Within HSE06, the tetragonal ZrNi5Al4(110) surface (No. 123) (6.1 Å film) is found to have a density of states within about 0.2 eV of the Fermi level of 0.421 states/eV per atom.

the trigonal TiNbCAs(11-20) surface (No. 164) (8.1 Å film) was studied in HSE06, where its density of states within about 0.2 eV of the Fermi level equals 0.214 states/eV per atom.

Within LDA, a 2D sheet of monoclinic Cu2Sb2Se5 (No. 12) (1 layer) is found to have a density of states within about 0.2 eV of the Fermi level of 0.547 states/eV per atom.

Within r²SCAN, the hexagonal CaLaPd4Ga2(11-20) surface (No. 187) (8.7 Å film) is found to have a density of states within about 0.2 eV of the Fermi level of 0.533 states/eV per atom.

A slab model of the (11-20) surface of TiV2C2 (about 7 Å thick (on the ordered crystal's own axes)) was studied in PBEsol, where its density of states within about 0.2 eV of the Fermi level equals 0.675 states/eV per atom.

Within PBEsol, the hexagonal Zr2Ga(10-10) surface (No. 194) (16.7 Å film) is found to have a density of states within about 0.2 eV of the Fermi level of 1.177 states/eV per atom.

TiTaW2 (Imm2) was studied in vdW-DF2, where its density of states within about 0.2 eV of the Fermi level equals 1.019 states/eV per atom, its mean Fermi velocity equals 3.866 10⁵ m/s, its shear modulus (Hill average) equals 66.19 GPa, its Young's modulus (Hill average) equals 178.2 GPa, its Poisson's ratio (Hill average) equals 0.346 and its longitudinal speed of sound in a polycrystal equals 4.475 km/s.

Within HSE06, tetragonal SrScPd2Al (No. 119) is found to have a density of states within about 0.2 eV of the Fermi level of 0.519 states/eV per atom.

the tetragonal Fe2NiGa(100) surface (No. 139) (6.9 Å film) was studied in HSE06, where its density of states within about 0.2 eV of the Fermi level equals 0.305 states/eV per atom, its spin polarisation near the Fermi level equals -19.51 % and its largest spin moment on one atom equals 3.211 μB.

Within BLYP, the tetragonal Hf5Mn4Ga(110) surface (No. 123) (4.5 Å film) is found to have a density of states within about 0.2 eV of the Fermi level of 1.192 states/eV per atom, a spin polarisation near the Fermi level of -33.09 % and a largest spin moment on one atom of 2.470 μB.

the tetragonal V7Ru(100) surface (No. 139) (4.2 Å film) was studied in PBEsol, where its density of states within about 0.2 eV of the Fermi level equals 1.642 states/eV per atom.

A 2D sheet of rhombohedral TiSTe (No. 166) (3 layers) was studied in r²SCAN+rVV10, where its density of states within about 0.2 eV of the Fermi level equals 0.399 states/eV per atom.